Simulation summary

Calculations on one Ar atom in amorphous phase of LaAlO3 (at one cell's bottleneck, in a ring of 1 Al, 4 La and 5 O atoms, centred 1.65 Å from the nearest atom of the undisturbed glass, closest contact Ar to O 2.60 Å, at the transition state) with r2SCAN+rVV10 (remark: a learned potential made the glass; bonds of the glass change) yield a harmonic wavenumber ν̃ of the highest-frequency guest mode in a rigid glass matrix of 250 1/cm and a 2nd highest harmonic eigenfrequency of the guest with the glass immobilised of 170 1/cm.

With r2SCAN+rVV10, we obtain for one NO molecule in amorphous SiO2 structure of typical density obtained via bond-switching moves (static geometry at the minimum-energy site of one simulation cell, centre 2.8 Å from the closest atom of the guest-free glass, closest contact N···O = 2.82 Å) (remark: the glass is a bond-switching model; the search can miss sites where the gas takes an electron or reacts) a harmonic wavenumber ν̃ of the highest-frequency guest mode in a rigid glass matrix of 1980 1/cm, a 2nd highest harmonic eigenfrequency of the guest with the glass immobilised of 130 1/cm, a 3rd highest guest harmonic frequency in the frozen-host approximation of 130 1/cm, a guest harm. vib. freq. (4th highest, glass fixed) of 110 1/cm, a guest harm. vib. freq. (5th highest, glass fixed) of 90 1/cm and a guest harm. vib. freq. (6th highest, glass fixed) of 50 1/cm.

With r2SCAN+rVV10, we obtain for one CO2 molecule in Si30B8O72 model of borosilicate glass with four B for every 15 Si (at one cell's bottleneck, in a ring of 9 Si, 1 B and 10 O atoms, centred 1.81 Å from the nearest atom of the undisturbed glass, closest contact C to O 2.49 Å, at the transition state) (remark: the glass is a bond-switching model) a harmonic wavenumber ν̃ of the highest-frequency guest mode in a rigid glass matrix of 2410 1/cm, a 2nd highest harmonic eigenfrequency of the guest with the glass immobilised of 1350 1/cm, a 3rd highest guest harmonic frequency in the frozen-host approximation of 630 1/cm, a guest harm. vib. freq. (4th highest, glass fixed) of 620 1/cm, a guest harm. vib. freq. (5th highest, glass fixed) of 250 1/cm and a guest harm. vib. freq. (6th highest, glass fixed) of 210 1/cm.

Calculations on one Ne atom in amorphous phase of Ga2O3 (at one cell's bottleneck, in a ring of 4 Ga and 4 O atoms, centred 1.59 Å from the nearest atom of the undisturbed glass, closest contact Ne to O 2.20 Å, at the transition state) with r2SCAN+rVV10 (remark: a learned potential made the glass) yield a harmonic wavenumber ν̃ of the highest-frequency guest mode in a rigid glass matrix of 450 1/cm and a 2nd highest harmonic eigenfrequency of the guest with the glass immobilised of 310 1/cm.

Calculations on one N2 molecule in amorphous GeSe2 (at one cell's lowest site, centred 1.89 Å from the nearest atom of the undisturbed glass, closest contact N to Se 3.34 Å, at rest) with r2SCAN+rVV10 (remark: a learned potential made the glass; counted from a lower form of the glass) yield a harmonic wavenumber ν̃ of the highest-frequency guest mode in a rigid glass matrix of 2480 1/cm, a 2nd highest harmonic eigenfrequency of the guest with the glass immobilised of 120 1/cm, a 3rd highest guest harmonic frequency in the frozen-host approximation of 110 1/cm, a guest harm. vib. freq. (4th highest, glass fixed) of 90 1/cm, a guest harm. vib. freq. (5th highest, glass fixed) of 70 1/cm and a guest harm. vib. freq. (6th highest, glass fixed) of 40 1/cm.

With r2SCAN+rVV10, we obtain for one NH3 molecule in amorphous phase of GeO2 (at the TS, bottleneck of one cell, d(center–nearest atom) = 2.81 Å in the unperturbed host, guest–host d_min = 2.24 Å for H···O) (remark: a learned potential made the glass; one of the path's saddles is unconfirmed, so the barrier may be too low; a lower path may be missing) a harmonic wavenumber ν̃ of the highest-frequency guest mode in a rigid glass matrix of 3590 1/cm, a 2nd highest harmonic eigenfrequency of the guest with the glass immobilised of 3560 1/cm, a 3rd highest guest harmonic frequency in the frozen-host approximation of 3440 1/cm, a guest harm. vib. freq. (4th highest, glass fixed) of 1650 1/cm, a guest harm. vib. freq. (5th highest, glass fixed) of 1640 1/cm and a guest harm. vib. freq. (6th highest, glass fixed) of 1020 1/cm.

Calculations on one Kr atom in hydrogenated amorphous silicon (a-Si:H) containing 10% hydrogen (H12Si108 supercell) (at one cell's bottleneck, in a ring of 16 Si atoms, centred 1.36 Å from the nearest atom of the undisturbed glass, closest contact Kr to H 2.31 Å, at the transition state) with r2SCAN+rVV10 (remark: a learned potential made the glass) yield a harmonic wavenumber ν̃ of the highest-frequency guest mode in a rigid glass matrix of 170 1/cm and a 2nd highest harmonic eigenfrequency of the guest with the glass immobilised of 120 1/cm.

With r2SCAN+rVV10, we obtain for one Ne atom in amorphous phase of InGaZnO4 (static geometry at the minimum-energy site of one simulation cell, centre 2.39 Å from the closest atom of the guest-free glass, closest contact Ne···Zn = 2.47 Å) (remark: a learned potential made the glass) a harmonic wavenumber ν̃ of the highest-frequency guest mode in a rigid glass matrix of 230 1/cm, a 2nd highest harmonic eigenfrequency of the guest with the glass immobilised of 200 1/cm and a 3rd highest guest harmonic frequency in the frozen-host approximation of 100 1/cm.